First-principles data

- InGaZnO4 (space group No. 10), Os substituting for Ga, ordered-cation model, N↑ − N↓ equivalent to 2 μB at q = +1 and 3 μB at q = 0: r²SCAN (remark: one charge would lose its carrier to a band; this method missed its lab check) (+1/0) charge transition level above the VBM 1.94 eV, donor ionization energy (+1/0) -0.14 eV
- α-quartz SiO2(0001) with 9.7 F per nm², surface Si atom (bonded to 2 F and 2 O; 1.3 Å below the surface's top heavy atom; one of 7 alike): r2SCAN ΔSCF on r2SCAN+rVV10 geometries (remark: its lab check passed, but had no case like this) Si 2p3/2 core-electron binding energy (CEBE) relative to vacuum after calibration to a single measured line 110.36 eV, Si 2p3/2 chemical shift referenced to the substrate's own Si 2p3/2 line 0.68 eV, Si 2p3/2 BE shift from the substrate line (initial-state part only) 0.13 eV, Si 2p3/2 final-state shift vs. the substrate line 0.55 eV
- (113)-oriented NiSi2 surface, fluorite structure, unreconstructed, vicinal to (111), terraces terminated by a complete Si-Ni-Si trilayer, second most stable edge termination in PBEsol at mid-range chemical potentials, lowest-coordinated atom 5-fold Si, Si excess of 1 per period relative to bulk plus terraces: PBEsol (remark: not checked against measurements) E_vac − E_F 4.75 eV
- (0001) surface of β-Si3N4 bearing 6.0 NH2 and 6.0 NH per square nanometer, band of the Si-N stretch of NH2 bonded to Si (mixed with the motion of the slab's own bonds; one mode per cell) at the reacting site before the step N-H* + SiH3(NiPr2) → N-SiH3* + HNiPr2, in-plane cell area of 1.5 nm²: rev-vdW-DF2 average bond length for the stretching mode 1.741 Å